| formula | space group | case | theory | remark | result |
|---|---|---|---|---|---|
| Nb2MoO8 | Cmm2 | +3% biaxial strain in the (001) plane | WC | - | hole mass (harmonic mean over directions) 2.452 m_e; energy relative to the unstrained cell 36.50 meV/atom; mean in-plane stress, positive in tension 13.41 GPa |
| NaLiZnS2 | P3m1 | +1.5% biaxial strain in the (0001) plane | rSCAN | - | hole mass (harmonic mean over directions) 0.791 m_e; energy relative to the unstrained cell 2.818 meV/atom; mean in-plane stress, positive in tension 1.699 GPa |
| TlMgSbBr6 | P-31c, no. 163 | - | SCAN+rVV10 | - | hole mass (harmonic mean over directions) 0.889 m_e; energy relative to the P312 order 0.027 meV/atom |
| Sr2AuP | R3m, no. 160 | on the lattice of Ba2AuP | N12 | doubtful | hole mass (harmonic mean over directions) 1.709 m_e |
| ordered Mg0.25Zn0.75O | Pmc21, no. 26 | +3% shear strain between [010] and [001] | PBEsol | - | hole mass (harmonic mean over directions) 0.743 m_e; energy relative to the unstrained cell 1.278 meV/atom; shear stress 1.149 GPa |
| monoclinic cadmium metasilicate | - | +2% uniaxial strain along [010], other dimensions held | PBEsol | doubtful | hole mass (harmonic mean over directions) 3.046 m_e |
| AgCdAlTe3 | Cm, no. 8 | - | MS2 | doubtful | hole mass (harmonic mean over directions) 0.636 m_e |
| wurtz-stannite AgCd2GaS4 | - | -4.5% biaxial strain in the (001) plane | PBEsol | - | hole mass (harmonic mean over directions) 0.358 m_e; energy relative to the unstrained cell 30.70 meV/atom; mean in-plane stress, positive in tension -4.624 GPa |
| RbLaS2 | R-3m, no. 166 | - | PBEsol | - | hole mass (harmonic mean over directions) 0.750 m_e; shear modulus (Hill average) 23.05 GPa; Young's modulus (Hill average) 58.13 GPa; elastic constant C11 80.13 GPa; elastic constant C12 25.18 GPa |
| Mg2Hg3Zn2Te7 | R3m, no. 160 | - | r2SCAN | - | hole mass (harmonic mean over directions) 0.176 m_e |
| Cs3BiO4 | Imm2 | - | mBJ | doubtful | hole mass (harmonic mean over directions) 5.234 m_e |
| Ca2BiNbO6 | C2/m | -2% uniaxial strain along [010] | mBEEF | - | hole mass (harmonic mean over directions) 0.515 m_e |
| ordered GaTe0.25Se0.75 | P63mc, no. 186 | +1.5% uniaxial strain along [1-100], other dimensions held | LDA | doubtful: the gap is so narrow that the bands may be inverted | hole mass (harmonic mean over directions) 0.095 m_e |
| Ca3Mg2Cu2As4 | P-3m1, no. 164 | - | SCAN | - | hole mass (harmonic mean over directions) 0.138 m_e |
| Ta2Se5 | C2/c, no. 15 | - | r2SCAN | doubtful: the gap is so narrow that the bands may be inverted | hole mass (harmonic mean over directions) 0.204 m_e |
| Ba2Ca2AsBiS | I4mm | - | PBEsol | - | hole mass (harmonic mean over directions) 0.198 m_e |
| moganite (silica) | - | -1.5% uniaxial strain along [100] | MGGAC | doubtful | hole mass (harmonic mean over directions) 3.167 m_e |
| Hf2PtS2Se4 | Cm, no. 8 | -1% uniaxial strain along [001] | r2SCAN+D3(BJ) | doubtful | hole mass (harmonic mean over directions) 0.422 m_e |
| Cs2N3I | P4/mbm, no. 127 | - | LDA | doubtful | hole mass (harmonic mean over directions) 1.358 m_e |
| tetragonal potassium niobate | - | +3.6% shear strain between [110] and [001] | WC | doubtful | hole mass (harmonic mean over directions) 1.506 m_e |
| alpha-carbon tetrafluoride | C2/c, no. 15 | - | r2SCAN+D3(BJ) | doubtful | hole mass (harmonic mean over directions) 8.449 m_e |
| ordered Ba0.5Ca0.5Mg2As2 | Cmme, no. 67 | - | LMBJ | - | hole mass (harmonic mean over directions) 0.495 m_e |
| ordered Sn1.5GeSi0.5N4 | R3m, no. 160 | +1% uniaxial strain along [1-100], other dimensions held | PBEsol | - | hole mass (harmonic mean over directions) 0.648 m_e; energy relative to the unstrained cell 1.169 meV/atom; uniaxial stress, positive in tension 4.052 GPa |
| Sc4In3N7 | I4/mmm, no. 139 | at 6 GPa | PBEsol | - | hole mass (harmonic mean over directions) 0.478 m_e; median energy of the optical transitions 4.945 eV |
| C4H7N3Se2 | P21/c, no. 14 | - | LDA | doubtful: the cells may differ in a second way, such as a distortion that only some of them made, so their differences needn't come from the stated change | hole mass (harmonic mean over directions) 1.055 m_e |
| C6H12N2O8 | P-1 | - | r2SCAN+D3(BJ) | doubtful | hole mass (harmonic mean over directions) 3.100 m_e |
| TeI4 | I41/amd | +0.75% uniaxial strain along [001] | LDA | doubtful | hole mass (harmonic mean over directions) 1.633 m_e |
| RbOsF6 | R-3m, no. 166 | - | HSE06 | doubtful | hole mass (harmonic mean over directions) 6.550 m_e |
| MgAg2ZrSe4 | I-4 | +2.4% biaxial strain in the (001) plane | LDA | - | hole mass (harmonic mean over directions) 1.014 m_e |
| beta-bismuth niobate | - | -1% biaxial strain in the (010) plane | r2SCAN | doubtful | hole mass (harmonic mean over directions) 1.274 m_e |
| ordered In0.75Ga0.25Te | - | two-dimensional structure, -0.75% uniaxial strain along a shortest lattice vector | LDA | - | hole mass (harmonic mean over directions) 2.516 m_e |
| Tl2MnF4 | I4/mmm, no. 139 | - | N12 | - | hole mass (harmonic mean over directions) 1.359 m_e; largest spin moment on one atom 4.509 μB |